DFT results

rev-vdW-DF2 predicts that ligand dissociation Rh(CH3C(O)CHC(CH2)O)(C2H4)2* → Rh(C2H4)2* + CH3C(O)CHC(CH2)O* on the (211) facet of Rh has a Rh–O distance in the transition state, breaking bond of 3.17 angstrom, a ν‡ (magnitude of the imaginary frequency, fixed slab) of 46 cm-1, a net atomic Bader charges summed over the adsorbate in the transition state of -0.80 e and a zero-point vibrational energy correction to the forward reaction barrier of -0.02 eV.